DFT results

r2SCAN meta-GGA gives the (001) surface of Na3Ca2TaO6 in Fddd (9.8 Å film) a γ_surf of 1.10 J m-2.
r2SCAN meta-GGA predicts that Ga substituting for Sn in intermetallic Ti₃Sn in Pm-3m, cubic (substituted fraction x = 1/8) has an energy of substitution of -0.06 eV.
r2SCAN meta-GGA gives the (100) surface of AgCu6 in Immm (6.6 Å film) a mean NN distance of 2.478 Å, a slab thickness between the outermost nuclei of 5.614 Å and a shortest interatomic distance of 2.428 Å.
PBEsol+SOC predicts that CuZn2P2O8 in P-1 has a total magnetic moment per atom of 0.08 μB per atom.
optB88-vdW gives a 2D slab of titanium tin platinum selenide (TiSnPt₂Se₈) in Cm, monoclinic (2L) a valence band maximum below the vacuum level of 5.60 eV.
optPBE-vdW gives the (110) surface plane of intermetallic Sc₅RuAl₄ in P4/mmm, tetragonal (7.0 Å slab) a work function Φ of 4.12 eV.
r2SCAN0 predicts that strontium phosphide (SrP₄) in P-1, triclinic has a calculated largest gap near E_F of 1.658 eV and a calculated electronic gap between occupied and empty levels of 1.658 eV.
HSE06 hybrid DFT gives the (11-20) surface plane of SrBeSbH in P3m1, trigonal (16.8 Å slab) a calculated E_gap of 1.68 eV.
rVV10 gives Pt₄SSe₇ in P3m1, trigonal a N(E) within ~0.4 eV of E_F of 0.272 states/eV per atom.
HSE06 hybrid DFT predicts that tin germanide (SnGe₉) in Cm, monoclinic has a N(E) within ~0.4 eV of E_F of 0.013 states/eV per atom.
rev-vdW-DF2 gives a neutral W monovacancy (8-fold site) in intermetallic TaW₂Mo₄ in I4mm, tetragonal (35-atom simulation cell) a N(E) within ~0.4 eV of E_F of 0.601 states/eV per atom.
optB88-vdW gives the (101) surface of Mg2Au3Bi in P4/mmm (15.8 Å film) a N(E) within ~0.2 eV of E_F of 0.380 states/eV per atom.
HSE06 hybrid DFT predicts that the (001) surface plane of strontium orthosilicate in Fddd, orthorhombic (16.1 Å slab) has a mean NN distance of 1.873 Å, a slab thickness between the outermost nuclei of 14.45 Å and a shortest interatomic distance of 1.632 Å.
r2SCAN meta-GGA gives intermetallic Au₂Cu₂Sn₃Bi in P3m1, trigonal a N(E) within ~0.2 eV of E_F of 0.387 states/eV per atom.
r2SCAN+D3(BJ) gives the (111) surface plane of antifluorite magnesium germanide (14.7 Å slab) an electron affinity of 2.60 eV.
HSE06 hybrid DFT predicts that a neutral Sc monovacancy (next to 12 Al, 1 Hf and 3 Sc) in intermetallic Sc₃HfAl₈ in Cm, monoclinic (36-atom cell, μ_i = μ_i(pure element)) (remark: doubtful: it includes the strain energy of another functional's geometry) has a formation enthalpy of 2.85 eV.
r2SCAN meta-GGA predicts that a neutral S monovacancy in niobium sulfide (Nb₅S₂) in P-1, triclinic (28-atom simulation cell) has a N(E) within ~0.4 eV of E_F of 0.671 states/eV per atom.
N12 predicts that the (11-20) surface plane of intermetallic ScInAl in P-6m2, hexagonal (9.3 Å slab) has a calculated E_gap of 0.00 eV.
SevenNet-l3i5 (machine-learned potential) predicts that InAl₂BP₄ in Amm2, orthorhombic has an elastic Debye temperature θ_D of 429.3 K.
rVV10 predicts that Fe substituting for Ga in β-gallium(II) selenide in P6₃/mmc, hexagonal (substituted fraction x = 1/16) has a calculated electronic gap between occupied and empty levels of 0.000 eV.
PET-OMat-S (machine-learned potential) gives Hf5Zr2C7 in I4/mmm a formation enthalpy of -0.98 eV/atom.
vdW-DF3-opt1 predicts that intermetallic TaW₂Mo in Immm, orthorhombic (remark: doubtful: it includes the strain energy of another functional's geometry) has a formation enthalpy of -0.12 eV/atom.
GGA-PBEsol gives the (100) surface of Fe5O8 in C2/m (9.5 Å film) a γ_surf of 0.93 J m-2.
r2SCAN+rVV10 gives a neutral Sb interstitial in In₇P₆Sb in P1, triclinic (28-atom cell, μ_i = μ_i(pure element)) (remark: doubtful: it includes the strain energy of another functional's geometry) a formation enthalpy of 3.28 eV.
MACE-MPA-0 (machine-learned potential) gives O substituting for N in InAl₂NAs₂ in Cm, monoclinic (substituted fraction x = 1/6) an energy of substitution of -2.89 eV.
HSE06 hybrid DFT predicts that Ce substituting for La in LaPd7 in Fm-3m (1 in 4) has an energy of substitution of -1.02 eV.
r2SCAN meta-GGA gives ditantalum silicide in Pnma, orthorhombic a lattice parameter a of 6.730 Å, a lattice constant b of 3.487 Å and a c-axis lattice parameter of 8.299 Å.
r2SCAN meta-GGA predicts that barium silver fluoride (BaAgF₅) in P-1, triclinic (remark: doubtful) has a hole effective mass (harmonic mean over directions) of 6.998 m₀.
rev-vdW-DF2 gives Pb substituting for In in intermetallic HfPd₂In in P4/mmm, tetragonal (+1.6% biaxial strain in the (001) plane (indexed on the ordered cell), 1 in 8) a N(E) within ~0.4 eV of E_F of 0.508 states/eV per atom.
TASK predicts that a 2D slab of boron monoselenide in R3m, rhombohedral (2L) (remark: doubtful) has an average electron effective mass of 0.29 m₀.
HSE06 hybrid DFT gives intermetallic TiV₃In₂ in Amm2, orthorhombic a calculated E_gap of 0.00 eV.
MACE-MPA-0 (machine-learned potential) predicts that As substituting for P in Cr₄GeC₂P in P-6m2, hexagonal (substituted fraction x = 1/4) has an energy of substitution of 0.57 eV.